Computed values

Pd2Pt8Zn in C2/m
functional: DFT (r2SCAN)
ratio of absorption cross-section to particle volume for a small sphere suspended in water at wavelengths of 400 to 700 nm: 12 μm²/μm³
ratio of absorption cross-section to particle volume for a small sphere suspended in water at wavelengths of 700 to 1350 nm: 2.2 μm²/μm³

Li2W2O7 in P-1
functional: DFT (r2SCAN)
electron m* at 5° relative to the a axis: 5.5 m0
electron effective mass at 20° from c*: 7.8 m0
m_e* (20° from [1−1−1]): 27 m0

CsGd(SO4)2 in P-3
functional: DFT (r2SCAN)
C11: 31.1 GPa
C12: -2.4 GPa
C13: 9.9 GPa
C33: 26.2 GPa
C44: 14.2 GPa
C14: 0.8 GPa

Ca2MgAu4Sn3 in P-4m2
functional: DFT (r2SCAN)
optical dielectric constant (real part, 633 nm): -2.2
imaginary part of the dielectric constant at a wavelength of 633 nm: 14

Li2PaSe3 in Immm
functional: r2SCAN+rVV10 shifted to the HSE06 gap
refractive index at 589 nm for light polarized along a: 2.69
real part of the refractive index for E ∥ b at 589 nm: 2.60
c-axis refractive index at 589 nm: 2.55

Sr5Pt2Ga5 in C2/m
functional: DFT (r2SCAN)
ε_2 at 0.5 eV excluding the intraband (Drude) term: 71
ε_2 at 0.75 eV excluding the intraband (Drude) term: 40
ε_2 at 1 eV excluding the intraband (Drude) term: 27
ε_2 at 1.25 eV excluding the intraband (Drude) term: 19
ε_2 at 1.5 eV excluding the intraband (Drude) term: 15
ε_2 at 2 eV excluding the intraband (Drude) term: 9.2

Sc2ZrNbO in P4/mmm
functional: DFT (r2SCAN)
optical dielectric constant (real part, 633 nm): -4.2
imaginary part of the dielectric constant at a wavelength of 633 nm: 22

WMnCo in Imma
functional: DFT (r2SCAN)
⟨ε_2^inter⟩ (800–2500 nm): 52